Calculated properties

1. dimerized Si(100) (2×1) with a single Br chemisorbed on every dimer atom, one impact of a neutral 15 eV Ar atom, incident along the normal, on a line that passes 0.93 Å from Br 2.1 Å above the top and 0.70 Å from Si at the top, slab at 0 K, depths below the host's highest atom, negative above it: r²SCAN molecular dynamics (remark: one trajectory, not a mean) projectile–nearest-atom separation at 1.3 fs 3.85 Å, projectile–nearest-atom separation at 8.9 fs 3.23 Å, projectile–nearest-atom separation at 16.6 fs 2.62 Å, projectile–nearest-atom separation at 24.8 fs 2.06 Å, projectile–nearest-atom separation at 33.1 fs 1.86 Å, projectile–nearest-atom separation at 37.8 fs 2.00 Å
2. uncovered Pt(111) substrate, one impact of a neutral 4 eV Xe atom, incident at 45° from the normal, on a line that passes 1.30 Å from Pt at the top and 0.93 Å from Pt at the top, slab at 0 K, depths below the host's highest atom, negative above it: r²SCAN molecular dynamics (remark: one trajectory, not a mean) projectile–nearest-atom separation at 1.3 fs 4.46 Å, projectile–nearest-atom separation at 27.2 fs 3.97 Å, projectile–nearest-atom separation at 53.7 fs 3.50 Å, projectile–nearest-atom separation at 80.1 fs 3.10 Å, projectile–nearest-atom separation at 107.1 fs 2.82 Å, projectile–nearest-atom separation at 136.2 fs 2.51 Å